Computed values

Within DD-PBE0 on HSE06 geometries, a defect pair of substitutional silicon on the aluminum site and substitutional titanium on the aluminum site in AlN (charge 0, spin 1, about C1 symmetry) is found to have a net spin on all the Al atoms of 0.16 electrons, a net spin on all the N atoms of 0.24 electrons, a net spin on all the Si atoms of 0.01 electrons and a net spin on all the Ti atoms of 1.59 electrons.
Within DD-PBE0 on HSE06 geometries, a defect pair of substitutional aluminum on the silicon site and antisite silicon on the carbon sublattice in 4H-SiC (4H polytype, charge 0, spin 1/2, on the quasi-cubic site of C and the quasi-cubic site of Si, about C3v symmetry, nucleus: Si with 4 C at 1.90 Å, 3.2 Å from the atom with the most spin) is found to have a net spin on the atom (in its Voronoi cell) of 0.004 electrons.
An O atom (bonded to 4 Zn; 2.78 Å from the defect) at interstitial H (charge -1; as H on metal; nearest metals Zn at 1.9 Å, In at 1.9 Å, Zn at 1.9 Å, Zn at 3.2 Å and Zn at 3.2 Å) in indium zinc oxide (amorphous, 1 In per 2 Zn) was studied in r²SCAN (remark: such values missed their lab check; a learned potential made the glass; usually not the lowest form at this charge; includes a lasting rearrangement of the glass), where its quadrupole coupling C_Q of ¹⁷O equals 2.48 MHz and its field-gradient asymmetry η equals 0.66.
a free-standing (001) slab of monoclinic (P21/c) Hf$_{0.5}$Zr$_{0.5}$O$_2$ with 6 cation layers (Hf and Zr in alternate planes, 2×1 cell, bare, doped with 1 Mg for Hf and 1 O vacancy per 53 Å² cell, dopants in the second cation layer at the face with the lower vacuum level before doping) was studied in r2SCAN+rVV10 (remark: not checked against measurements), where its mean effective coordination number of Mg equals 4.7, its mean bond length of Mg equals 2.006 Å, its mean Bader charge of Mg equals 1.68 e, its shortest distance from Mg to O vacancy equals 2.89 Å and its mean change in the bond vectors far from the dopants equals 0.05 Å.